Calculated properties

ωB97M-V/SMD//B3LYP-D4 with no outer waters run on aqueous conversion of [Ge(HPO4)(OH)3]⁻ (tetrahedral, singlet, ligand bound by 1 phosphoryl O, protonated at phosphoryl O) to [Ge(H2PO4)(OH)4(H2O)]⁻ (octahedral, singlet, ligand bound by 1 phosphoryl O, protonated at phosphoryl O ×2), balanced by liquid water; ligand, in any protonation state: phosphate (remark: not checked against measurements) finished: standard free energy change ΔG° at 25 °C = 29.6 kJ/mol
PBE0-D3(BJ)/SMD//B3LYP-D4 with no outer waters run on aqueous conversion of [Hg(C6H5N3)(OH)(H2O)2]⁺ (distorted seesaw, singlet, ligand bound by 1 ring N, protonated at ring N) to [Hg(C6H5N3)(OH)(H2O)]⁺ (T-shaped, singlet, ligand bound by 1 ring N, protonated at ring N), balanced by liquid water; ligand, in any protonation state: benzotriazole (remark: not checked against measurements) finished: standard free energy change ΔG° at 25 °C = -6.2 kJ/mol
PBE0-D3(BJ)/SMD//B3LYP-D4 with no outer waters run on aqueous conversion of [Cu(C2H7NO)2(H2O)2]²⁺ (octahedral, doublet, ligand bound by 2 alcohol OH and 2 amine N, protonated at coordinated alcohol O ×2) to [Cu(C2H7NO)2(H2O)3]²⁺ (octahedral, doublet, ligand bound by 1 alcohol OH and 2 amine N, protonated at alcohol O and coordinated alcohol O), balanced by liquid water; ligand, in any protonation state: ethanolamine (remark: not checked against measurements) finished: standard free energy change ΔG° at 25 °C = 12.4 kJ/mol
ωB97M-V/SMD//B3LYP-D4 with 12 explicit outer waters and a learned potential's vibrations run on aqueous conversion of [Ni(C2H7NO)2(H2O)2]²⁺ (octahedral, triplet, ligand bound by 2 alcohol OH and 2 amine N, protonated at coordinated alcohol O ×2) to [Ni(C2H7NO)2(H2O)3]²⁺ (octahedral, triplet, ligand bound by 1 alcohol OH and 2 amine N, protonated at alcohol O and coordinated alcohol O), balanced by liquid water; ligand, in any protonation state: ethanolamine (remark: not checked against measurements; unsure by about 10 kJ/mol) finished: standard free energy change ΔG° at 25 °C = 11.0 kJ/mol
LC-ωPBE-D3(BJ)/SMD//B3LYP-D4 with no outer waters run on aqueous conversion of [Zn(C6H5O2)(H2O)4]⁺ (octahedral, singlet, ligand bound by 1 phenolic O and 1 phenolic OH, protonated at coordinated phenolic O) to [Zn(C6H5O2)(H2O)3]⁺ (trigonal bipyramidal, singlet, ligand bound by 1 phenolic O and 1 phenolic OH, protonated at coordinated phenolic O), balanced by liquid water; ligand, in any protonation state: catecholate (remark: not checked against measurements) finished: standard free energy change ΔG° at 25 °C = 0.0 kJ/mol
r²SCAN-D4/SMD//B3LYP-D4 with no outer waters run on the aqueous conversion of [Mn(C2H3O2)(H2O)4]⁺ (distorted octahedral, sextet, ligand bound by 2 carboxyl O) to [Mn(C2H3O2)(H2O)5]⁺ (octahedral, sextet, ligand bound by 1 carboxyl O), balanced by liquid water; ligand, in any protonation state: acetate (remark: not checked against measurements) finished: standard free energy change ΔG° at 25 °C = -0.6 kJ/mol
ωB97M-V/SMD//B3LYP-D4 with 12 explicit outer waters and a learned potential's vibrations run on aqueous conversion of [Ce(C2O4)(OH)(H2O)4] (pentagonal bipyramidal, doublet, ligand bound by 2 carboxyl O) to [Ce(C2O4)(OH)(H2O)5] (dodecahedral, doublet, ligand bound by 2 carboxyl O), balanced by liquid water; ligand, in any protonation state: oxalate (remark: not checked against measurements; unsure by about 10 kJ/mol) finished: standard free energy change ΔG° at 25 °C = 7.0 kJ/mol
r²SCAN-D4/SMD//B3LYP-D4 with no outer waters run on the aqueous conversion of [Sb(C2H3O2)(OH)2(H2O)] (seesaw, singlet, ligand bound by 1 carboxyl O) to [Sb(C2H3O2)(OH)2] (trigonal pyramidal, singlet, ligand bound by 1 carboxyl O), balanced by liquid water; ligand, in any protonation state: acetate (remark: not checked against measurements) finished: standard free energy change ΔG° at 25 °C = -6.0 kJ/mol
LC-ωPBE-D3(BJ)/SMD//B3LYP-D4 with no outer waters run on aqueous conversion of [Ta(SO4)(OH)3(H2O)2] (distorted octahedral, singlet, ligand bound by 1 sulfuryl O) to [Ta(SO4)(OH)3(H2O)] (octahedral, singlet, ligand bound by 2 sulfuryl O), balanced by liquid water; ligand, in any protonation state: sulfate (remark: not checked against measurements) finished: standard free energy change ΔG° at 25 °C = 4.7 kJ/mol
ωB97M-V/SMD//B3LYP-D4 with 12 explicit outer waters and a learned potential's vibrations run on aqueous conversion of [In(OH)2(H2O)4]⁺ (octahedral, singlet) to [In(OH)2(H2O)5]⁺ (pentagonal bipyramidal, singlet), reaction balanced with liquid water (remark: not checked against measurements; unsure by about 10 kJ/mol) finished: standard free energy change ΔG° at 25 °C = 23.0 kJ/mol
r²SCAN-D4/SMD//B3LYP-D4 with no outer waters run on the aqueous conversion of [TiOCl3(H2O)2]⁻ (distorted octahedral, singlet) to [TiOCl3]⁻ (tetrahedral, singlet), balanced by liquid water (remark: not checked against measurements) finished: standard free energy change ΔG° at 25 °C = 2.1 kJ/mol
LC-ωPBE-D3(BJ)/SMD//B3LYP-D4 with no outer waters run on aqueous conversion of [RuO2(OH)(H2O)2]⁺ (trigonal bipyramidal, singlet) to [RuO(OH)3(H2O)2]⁺ (octahedral, singlet), reaction balanced with liquid water (remark: not checked against measurements; a closed shell was kept, though an open one is lower) finished: standard free energy change ΔG° at 25 °C = 23.2 kJ/mol